With r2SCAN + SOC, we obtain for La2MnCuAs2O2 [P-4m2] a Mn orbital moment for magnetization along the c axis of 0.016 Bohr magnetons, an As orbital moment for magnetization along the c axis of 0.005 Bohr magnetons, a Mn orbital magnetic moment (spin quantization axis along a) of 0.018 Bohr magnetons and an As orbital magnetic moment (spin quantization axis along a) of 0.007 Bohr magnetons.
Calculations on a tetragonal lanthanum iron arsenide oxide(113) slab (terminated by 0.5 As (out of Fe2As2), with La beneath, from the bulk band edges) with HSE06 yield a valence band maximum below the vacuum level of 3.69 eV.